Calculated properties

r2SCAN gives substitutional W on the Cu sublattice at the (211) twin boundary of θ-CuAl2 (with 1.36 solute atoms per square nanometre) (remark: not checked against measurements; may include another fault beside the boundary) a most-stable-site segregation energy, bulk CuAl2 same-site reference, negative when bound of -0.73 eV.